DFT results

formula  symmetry  system  method  remark  total hydrogen spin population [electrons]  total lanthanum spin population [electrons]  total oxygen spin population [electrons]
hexagonal La2O3  P-3m1  vacancy of O next to interstitial H, charge -3, spin 1, on the O site with 4 La at a mean 2.39 Å, about C3v symmetry  HSE06  not fully relaxed  0.04  1.13  0.83